DFT results

SevenNet-l3i5 (machine-learned potential) predicts that orthorhombic ordered Cs0.5Rb1.5PdBiAs (Amm2) has a heat of formation of -0.46 eV per atom.

LDA predicts that trigonal Cu5S4Te2Zn (P3m1) (remark: doubtful: it includes the strain energy of another functional's geometry) has a heat of formation of -0.24 eV per atom.

GGA-PBEsol predicts that orthorhombic Ge2NiPt (Pmn2_1) has a heat of formation of -0.42 eV per atom.

r2SCAN+D3(BJ) gives monoclinic BiSbSeTe2 (P2_1/m) a heat of formation of -0.27 eV per atom.

optB88-vdW gives orthorhombic PdSi2Ti (Pmc2_1) (remark: doubtful: it includes the strain energy of another functional's geometry) a heat of formation of -0.39 eV per atom.

PET-OMAD-S (machine-learned potential) predicts that trigonal C2SiW (P3m1) has a heat of formation of 0.32 eV per atom.

TPSS predicts that monoclinic Cl2H4MnO2 (C2/m) (remark: doubtful: it includes the strain energy of another functional's geometry) has a heat of formation of -1.00 eV per atom. As measured, it has a formation enthalpy of -261 kcal/mol (298 K).

MACE-MPA-0 (machine-learned potential) gives monoclinic Ge4NiPd6PtSi4 (Cm) a heat of formation of -0.49 eV per atom.